DFT results

r²SCAN+U run on triclinic Ba₃Fe₄MoO₁₂ in No. 1 finished: density = 4.59 g/cm³, energy above competing phases = 22 meV/atom
r²SCAN+U+rVV10 run on α-VO(SO4) in P4/n finished: formation energy = -1.90 eV/atom; vs measured: VO(SO4) (phase not stated): formation enthalpy = -1309 kJ/mol (298 K)
r²SCAN+rVV10 run on monoclinic CFLaN₂ in No. 11 finished: volume = 13.3 Å³/atom
r²SCAN+rVV10 run on triclinic Fe₆Mn₂O₁₁ in No. 1 finished: density = 5.20 g/cm³, energy above competing phases = 82 meV/atom, cohesive energy = 5.29 eV/atom
r²SCAN+U+rVV10 run on NbVCl6 in P-31m finished: density = 3.02 g/cm³, energy above competing phases = 41 meV/atom
DFT-r2SCAN run on orthorhombic AsLa₃Tl in No. 63 finished: net magnetic moment = 0.25 μB/atom
DFT-HSE06 run on hexagonal LiPtRb in No. 194 finished: calculated least direct gap = 1.22 eV
r²SCAN+U run on cubic FeHO₂ in No. 198 finished: net magnetic moment = 0.00 μB/atom